Calculated properties

formula	case	theory	remark	isotropic ⁵¹V hyperfine coupling a [MHz]	axial ⁵¹V hyperfine coupling b (A∥ = a + 2b) [MHz]
diamond cubic Si	vanadium interstitial, charge +2, spin 3/2, about Td symmetry, nucleus: V with 10 Si at 2.47 to 2.76 Å, part of the defect and with the most spin	r2SCAN on HSE06 geometries	transition-metal guests' couplings missed their lab check; the orbital term is left out, and may be large	-11.2	0.00